Simulation summary

Compound & Case & Method & Remark & Result \\
\hline
isolated slab with 6 metal-atom layers built from bulk ferroelectric Pca21 HfO2 in the (100) orientation & bulk P ∥ c, clean slab & r²SCAN+rVV10 & not checked against measurements; the k-mesh can miss a band edge & average ionization potential of the two surfaces 7.67 eV; χ (mean of both faces) 3.38 eV; computed energy band gap (counting any surface states) 4.29 eV \\
substrate-free ZrO2 film 3 cation layers thick, cut parallel to the (110) plane of the cubic Fm-3m crystal & clean surface, symmetry-constrained & r²SCAN+rVV10 & the same calculation in HSE06 missed its lab check; keeps its phase only while its symmetry is held; the k-mesh can miss a band edge & average bulk-referenced IP of the two surfaces 5.60 eV \\
isolated slab with 3 metal-atom layers built from bulk ferroelectric Pca21 Hf0.5Zr0.5O2 in the (111) orientation & polar axis: c, ordering: alternate Hf/Zr planes, positive face: F⁻ added, negative face: O → F, count on each face: 1 per 45 Å² cell & HSE06 on r²SCAN+rVV10 geometries & this method missed its lab check; the k-mesh can miss a band edge & IE from the bulk valence band edge (P⁺ face) 8.43 eV; ionisation energy I from bulk E_v at the surface with negative bound charge 8.00 eV \\